DFT results

- (44-83) twin boundary of TaN with the WC structure: r²SCAN + Landauer transport (remark: this method missed its lab check on pure metals' clean boundaries; a lower structure may exist; sensitive to the cell, as the crystal has few channels) specific resistance 73.0 fΩ m², average electron reflection coefficient 71.1 %, Landauer conductance per unit area 0.009738 ×10¹⁵ S/m²